Calculated properties

•N≡Ga2Al dangling bond with an added H, near the interface of Si3N4 on polar-face Al0.25Ga0.75N, N-face Al0.25Ga0.75N(000-1)/Si3N4, interface no. 2, 1.0 Å on the Al0.25Ga0.75N side by HISS (remark: one site in one model; shallow levels aren't counted; a lower structure may be missing; a form with H as a separate proton is probably lower) -> stable charge state across the Al0.25Ga0.75N band gap 0.00 e
a Ga dangling bond (backed by three N) with Zn in place of the Ga near the interface of Al2O3 on Al0.25Ga0.75N(0001), 0.8 Å into the Al0.25Ga0.75N from interface 1, the Ga face, (0001), of Al0.25Ga0.75N against Al2O3 by r²SCAN (remark: one site in one model; shallow levels aren't counted) -> stable charge state across the Al0.25Ga0.75N band gap 0.00 e